- adsorbed SiH3SiH2 on the Si-terminated (111) surface of CoSi2 at a preadsorbed Si coverage of 16.1 atoms nm⁻², 1.12 nm² of surface per periodic cell: rev-vdW-DF2 shortest bond from adsorbate Si to surface Si 2.36 angstrom, maximum Si-H bond length within the adsorbate 1.50 angstrom, Si–Si bond length in the adsorbate 2.35 angstrom
- Ta2N (ditantalum nitride) in P-3m1, randomly placed B atoms on N sites, 36% of N sites, equivalent to 12.1 per 100 total lattice sites, no thermal vibrations, isotropic average: PBEsol + Kubo-Greenwood (remark: not checked against measurements) electrical resistivity in the T → 0 limit 29.7 μΩ·cm, residual resistivity per unit defect concentration 2.5 μΩ cm per % of sites
- oxygen vacancy (V_O) close to the interface between amorphous HfO2 and amorphous InGa3Zn2O8, 0.7 Å into the amorphous InGa3Zn2O8 from interface 1, total charge 0, reaction: the O vacancy + H2 → 2 H on its cations: r²SCAN + harmonic transition-state theory (remark: one path at one site in one model; an end point may not be fully relaxed; more than one step, with one saddle converged; the products have a lower arrangement; only H's modes are counted; no tunnelling; not checked against measurements) reverse H/D kinetic isotope effect at 125 °C 2.8, reverse H/D kinetic isotope effect at 400 °C 1.9
- the reaction SiI2* → SiI* + I* on Si-terminated C54-TiSi2(111): optB88-vdW//rev-vdW-DF2 (remark: not checked against measurements) reaction energy relative to isolated adsorbed species, without coadsorbate interactions -0.05 eV
- hydroxylated MgO(111) with 13.1 bridging OH groups nm⁻², reaction OH* + MeSO3H → O3SMe* + H2O (surface group's replacement), cell cross-section 0.91 nm² parallel to the surface: r²SCAN+rVV10 (remark: the saddle covers only a later part of the step; the saddle may be that of another motion) R(H-O) in the transition-state geometry, new bond 0.97 angstrom, R(Mg-O) in the transition-state geometry, new bond 3.86 angstrom, transition-state interatomic distance of the O–H bond broken in the reaction 2.04 angstrom, TS bond length r(Mg–O), shortest of 3 bonds broken in the reaction 3.47 angstrom, TS bond length r(Mg–O), longest of 3 bonds broken in the reaction 4.45 angstrom, lower bound on the TS imaginary frequency 32 cm⁻¹
- monoclinic HfO2 in P21/c, V migration by the interstitial mechanism, path: the lowest for long-range travel along one line, charge +2: r2SCAN meta-GGA (remark: a rival form or path lies close; not checked against measurements) pressure derivative of the migration barrier, dE_m/dP 10.1 Å3
- the reaction cyclo[CCCH2CHCHCHCHCH]* → cyclo[CCCH2CHCHCCHCH]* + H* on Al/Ir-terminated IrAl(110): rev-vdW-DF2 (remark: not checked against measurements) reaction energy relative to isolated adsorbed species, without coadsorbate interactions 0.26 eV
- hydroxylated α-cristobalite SiO2(101) (4.9 OH/nm², single silanols), etch step (*O)3Si(CH3) + H(g) → (*O)3Si(CH2•) + H2(g) (H• taking H), computational cell spanning 1.63 nm² in the surface plane: HSE06-D3(BJ)//r²SCAN+rVV10 computed E_gap (thin slab, incl. surface states, before reaction) 7.57 eV, slab valence band maximum (VBM) including surface states, relative to vacuum, before reaction -8.83 eV, lowest unoccupied level of the slab relative to the vacuum level before reaction -1.27 eV, computed energy gap Eg of the thin slab with its surface states at the transition state 3.22 eV, computed gap between the highest occupied and lowest unoccupied levels of the thin slab, surface states included, after the step and loss of any gaseous product 4.03 eV, highest occupied energy level of the slab relative to vacuum after the reaction step and removal of any gaseous product -6.95 eV
- gaseous bis(tert-butylimido)bis(dimethylamido)molybdenum (Mo(NtBu)2(NMe2)2), C atom (bonded to 3 H and C; one of 6 alike), free molecule: r²SCAN+rVV10 C-H bond distance 1.09 angstrom, length of the C–C bond 1.53 angstrom
- surface reaction Co(CH3C(O)CHC(CH2)O)_ads → Co_ads + CH3C(O)CHC(CH2)O_ads on Co(0001): RPBE//rev-vdW-DF2 (remark: this method puts whole depositions too far uphill) reaction energy relative to isolated adsorbed species, without coadsorbate interactions 0.35 eV
- gas-phase DEA channel Ni(CO)2(PF3) + e⁻ → Ni(CO)2⁻ + PF3: B2GP-PLYP-D3(BJ)//ωB97X-D3(BJ) (remark: not checked against measurements; the double hybrid and the other functionals disagree; spin-contaminated) reaction threshold energy from thermochemistry at 0 K 2.84 eV
- otherwise H-terminated Si(001)-(2×1) with rebonded SB steps, reaction GeH3* + H* → GeH2* + H2(g) (elimination from an adsorbed fragment; the group's H leaves with the other site's H, and its Ge atom bonds to that site) at two neighbouring rebonded atoms at a step's foot (Si-GeH3 and Si-H), cell cross-section 4.73 nm² parallel to the surface: RPBE//r²SCAN+rVV10 (remark: not checked against measurements) E_act 2.64 eV, reverse reaction barrier relative to the adsorbed product state 1.74 eV
- scission of surface-bound Al(CH3)Br into surface-bound AlBr and CH3 on Mo(111): optB88-vdW//rev-vdW-DF2 (remark: the same calculation in rev-vdW-DF2 missed its lab check) activation energy (Ea) relative to the adsorbed reactant state 0.37 eV
- wurtzite ZnO in P63mc, interstitial Li, charge +1, no free-carrier scattering, 1e20 defects/cm³: HSE06 (partly with r²SCAN force constants) + T-matrix and Boltzmann transport (remark: the same calculation in r2SCAN missed its lab check on dopants that give free carriers; the defect's scattering is probably a little low) 300 K lattice thermal conductivity k⊥c 41.8 W/(m K), c-axis lattice thermal conductivity κL at room temperature 44.0 W/(m K)
- gaseous MgI(OH), name: hydroxoiodomagnesium: binary-encounter-Bethe (BEB) theory on Hartree-Fock orbitals with an ωB97M-V threshold (remark: not checked against measurements) total ionisation cross section σ_ion for 70 eV electrons 9.72 Å², total ionisation cross section σ_ion for 100 eV electrons 9.01 Å², total ionisation cross section σ_ion for 200 eV electrons 6.73 Å², total ionisation cross section σ_ion for 500 eV electrons 3.79 Å², total ionisation cross section σ_ion for 1000 eV electrons 2.26 Å²
- gas-phase reaction SiH2(NHtBu)2 → SiH(NHtBu)2 + H: a collision-limit estimate on CCSD(T)//PBE0-D3(BJ) (remark: not checked against measurements) log₁₀ of the upper-bound high-pressure-limit rate coefficient in s⁻¹ at 200 °C -26.4, log₁₀ of the upper-bound high-pressure-limit rate coefficient in s⁻¹ at 300 °C -18.8, log₁₀ of the upper-bound high-pressure-limit rate coefficient in s⁻¹ at 400 °C -13.4
- reactant complex of the gas-phase reaction Si(CH3)3(N(CH3)2) + Si(NH2)(OSiH3)3 → Si(CH3)3(NH2) + Si(OSiH3)3(N(CH3)2), singlet; second reactant: a molecular model of an amino group on oxide; surface modeled: silicon oxynitride: ωB97M-V//ωB97X-D3(BJ) (remark: not checked against measurements) H_rel (298 K, separated reactants as zero) -31.0 kJ/mol
- (0001)-oriented β-Si3N4 with surface concentrations of 6.0 × 10¹⁴ NH2/cm² and 6.0 × 10¹⁴ NH/cm², N atom (in C8H24N4Ta; bonded to 2 C and Ta; accepting an H bond from N; one of 4 alike) of the adsorbed product of the step N-H* + Ta(NMe2)5 → N-Ta(NMe2)4* + HNMe2, θ = 0.67 nm⁻²: PBEsol ΔSCF on r²SCAN+rVV10 geometries (remark: not checked against measurements; the product may have lower forms) core-level N 1s binding-energy shift (relative to N bonded to 2 C and Ta in gaseous Ta(NMe2)5, the mean over its unlike such atoms) -1.23 eV
- wurtzite Al0.67Sc0.33N(0001) capacitor with short-circuited Pt(111) electrodes, 8 cation planes thick, ordered alloy with zigzag chains of the rarer cation, fcc Pt strained to fit the film, abrupt single-domain model, with 1/3 H added for each outermost cation at its top interface, polarized toward the top interface: PBEsol on r²SCAN+rVV10 geometries (remark: the same calculation in HSE06 missed its lab check) electron injection barrier at the electrode from which the polarization points away 1.56 eV, electron barrier height for polarization directed toward the interface 1.81 eV, Schottky barrier for holes ΦBp (P away from the contact) 1.30 eV, Schottky barrier for holes ΦBp (P toward the contact) 1.05 eV
- Ag (silver) in Fm-3m, O diffusing interstitially: r²SCAN + harmonic transition-state theory (remark: this method missed its lab check on diffusivities) log₁₀ D (D in m²/s) at 100 °C -13.3, log₁₀ D (D in m²/s) at 400 °C -10.2, log₁₀ D (D in m²/s) at 800 °C -8.7, activation energy for diffusion from the Arrhenius slope at 400 °C 0.51 eV, log₁₀ of the diffusivity prefactor in m²/s at 400 °C -6.3
- gaseous MoCp2(OMe)2, name: bis(cyclopentadienyl)dimethoxomolybdenum: r²SCAN-D4//ωB97X-D3(BJ) electronic energy of the triplet state with respect to the singlet state 0.39 eV
- β-ZrF4(100) slab, ligand transfer F* + Al(CH3)3 → CH3* + AlF(CH3)2, which hands CH3 to a top Zr atom (originally bonded to 6 F), simulation cell with a 1.54 nm² cross-section parallel to the surface: transition-state theory on r²SCAN+rVV10 (remark: this method missed its lab check on barriers; a higher saddle may lie on the way; a lower path may exist; the products lie above the transition state) lg(k/s⁻¹) at 150 °C, reactant already adsorbed 11.2, lg(k/s⁻¹) at 250 °C, reactant already adsorbed 11.6, lg(k/s⁻¹) at 350 °C, reactant already adsorbed 11.9
- Ru(0001) + (2×2)-O_hcp at θ = 1/4, butanethiol adsorbed, 1.01 nm² slab cell, gas phase at 10 Pa: transition-state theory on rev-vdW-DF2//r²SCAN+rVV10 (remark: not checked against measurements) log10 of the equilibrium fractional coverage by the intact molecule at 250 °C, ignoring reactions 0.0
- gaseous SH(NEtMe)⁺, doublet, cation of: (ethylmethylamido)hydridosulfur: ωB97X-D3(BJ) Hirshfeld charge of the sulfur atom 0.32 e, Hirshfeld partial charge on the terminal hydrogen bound to the central sulfur 0.12 e, Hirshfeld group charge of the methylethylamido (NMeEt) ligand 0.56 e, Hirshfeld spin population ρ_spin(S) 0.40, integrated spin density on the monoatomic H ligand of the central S (Hirshfeld partitioning) 0.01, integrated Hirshfeld spin density on the ethylmethylamido ligand 0.59